Calculated properties

crystal & space group & system & method & remark & result \\
\hline
baddeleyite-type hafnium(IV) oxide & - & (Nb_Hf + Fᵢ) complex, charge -1, spin 1/2, about C1 symmetry, nucleus: O with 1 Nb at 2.02 Å and 2 Hf at 2.08 to 2.13 Å, 2.02 Å from the atom with the most spin & HSE & - & Fermi contact hyperfine coupling a_iso of ¹⁷O 3.38 MHz; ¹⁷O anisotropic hfi parameter (A∥ − a)/2 -3.48 MHz; e²qQ/h for ¹⁷O -2.16 MHz; electric field gradient asymmetry parameter 0.41; Voronoi atomic spin population ρ 0.022 electrons \\
amorphous Si₃N₄ substrate covered with NH₂ at 4.3 per nm² and NH at 4.3 per nm² & - & etch step (*N)SiF3 + HF(g) → *NH + SiF4(g) (HF breaking the last Si-N back bond, with a neighbouring group of the surface as the proton's relay; once the site has reacted with 2 HF), at the Si that starts bonded to F at 1.57, F at 1.58, F at 1.59 and N at 1.68 Å, whose 1.68 Å bond breaks, 1.16 nm² cell & transition-state theory on rev-vdW-DF2//r2SCAN+rVV10 & r2SCAN+rVV10 missed its lab check on barriers; a higher saddle may lie on the way; its edge-sharing tetrahedra may be unusually reactive; one patch of a glass that a learned potential made; one site of one small amorphous model; the reference surface relaxed to a lower form; the surface is metastable, as it has a lower form & log base 10 of the number of barrier crossings per second per open site from the gas at 250 °C and 1 Torr 4.3; log base 10 of the number of barrier crossings per second per open site from the gas at 600 °C and 1 Torr 3.3; log₁₀[k(25 °C)/s⁻¹] for reaction from the adsorbed complex 3.2; log₁₀[k(250 °C)/s⁻¹] for reaction from the adsorbed complex 6.8; log₁₀[k(600 °C)/s⁻¹] for reaction from the adsorbed complex 8.8 \\
a-GaZnO (Ga:Zn = 1:5) & - & O atom (bonded to 1 Ga and 3 Zn; 2.60 Å from the defect) at an O vacancy holding one H (charge +1; as H on metal; the missing O was bonded to 1 Ga and 3 Zn; nearest metals Zn at 1.9 Å, Ga at 2.0 Å, Zn at 2.0 Å, Zn at 2.4 Å and Zn at 3.1 Å) & LAK on r2SCAN geometries & such values missed their lab check; a learned potential made the glass & oxygen-17 quadrupolar coupling C_Q 3.28 MHz \\
C out-diffusion at the Mo(100) surface & - & 1.3 C atoms/nm², from its most stable site up to 2.15 Å deep to that on the surface & rev-vdW-DF2 & this method missed its lab check & overall energy barrier without zero-point correction 2.14 eV; ZPE correction to E_a -0.04 eV; rate prefactor ν at 300 °C 1e+13 s⁻¹ \\
amorphous SiO₂ surface carrying 4.1 × 10¹⁴ OH/cm² & - & band of the Si-O stretch of O bonded to Hf and Si (mixed with the symmetric Hf-O stretch of O bonded to Hf and Si; motion of the slab's own bonds; the higher in wavenumber of 2 such; one mode per cell) at the reacting site after the step (O)2HfCl2* + H2O → (O)2HfCl(OH)* + HCl (earlier: HfCl4 binds at O-H and loses Cl as HCl, then the grafted group loses Cl as HCl to another O-H), 1.5 nm² cell & GGA-PBEsol & not checked against measurements; one small patch, and a learned potential made the glass; the product may have lower forms & IR band intensity per simulation cell (electric field along the surface normal) 310 km/mol \\
MoN & Pnma & He trapped at a vacancy of N & RPBE on rescaled r2SCAN geometries & not checked against measurements & log₁₀(N_vac/N_host) for a trapped He fraction of 0.5 at T = 100 °C -14.7; log₁₀(N_vac/N_host) for a trapped He fraction of 0.5 at T = 400 °C -8.6; log₁₀(N_vac/N_host) for a trapped He fraction of 0.5 at T = 800 °C -5.8 \\
bilayer of GaSe-type GaInTe2 (Te-Ga-In-Te from the bottom) on GaSe-type GaInTe2 (Te-In-Ga-Te from the bottom) sliding from AbbA BccB to AbbA CaaC stacking & - & sites lettered from the bottom, anions in capitals & LDA & not checked against measurements; the LDA lacks long-range dispersion & interlayer binding energy per unit area 10.53 meV/Å^2 \\
a free-standing (011) film of 8 cation layers cut from polar orthorhombic (Pca21) Hf0.5Zr0.5O2 & - & polar axis c, Hf and Zr in alternate planes, 1×2 cell, with 1 × (O²⁻ added on the positive face and O²⁻ taken off on the negative face) per 75 Å² cell & LDA on r2SCAN+rVV10 geometries & not checked against measurements; the bare film is only metastable & per-pair energy of adding charges to the surfaces of the bare film (negative means energetically favourable) -1.129 eV \\
amorphous phase of In-Ga-Zn-O with 1:1:4 cation stoichiometry & - & nearest metal to an H on metal at an O vacancy holding one H (charge +1) & r2SCAN ΔSCF & not checked against measurements; a learned potential made the glass; some sites include a lasting rearrangement of the glass & Ga 2p XPS BE shift variability between sites where the probed atom is Ga (1 SD, n = 8) 0.18 eV; Zn 2p XPS BE shift variability between sites where the probed atom is Zn (1 SD, n = 9) 0.27 eV \\
perovskite BaZrO3 with 1 Ga for Zr and 1 Nb for Zr in 8 formula units & - & lowest arrangement found, stress-free, space group C2/m & GGA-PBEsol & not checked against measurements & lowest zone-centre optical mode frequency (40-atom cell, LO–TO splitting neglected) 42 cm-1; frequency of the hardest optical Γ mode in the 40-atom cell with no LO-TO correction 805 cm-1 \\
bare GaN(10-10) & - & F atom (bonded to W, and to Ga of the surface; F-W 2.17 Å, F-surface Ga 1.92 Å) of intact adsorbed WF6, coverage 1.01 per nm² & r2SCAN on r2SCAN+rVV10 geometries & partly dissociated, with a bond stretched by over 18% & Bader atomic charge q(F) in the electronic ground state -0.71 e; final-state partial charge on F from Bader analysis, including the charge of the core hole -0.02 e; adsorbate Bader electron gain in the core-hole state (overstates charge transfer) 0.23 \\
reaction CCHCHCCHC* → CHCCHCHC* + C* on Mo/Si-terminated tetragonal MoSi₂(110) & - & - & optB88-vdW//rev-vdW-DF2 & not checked against measurements & reaction energy with each species adsorbed separately 0.20 eV \\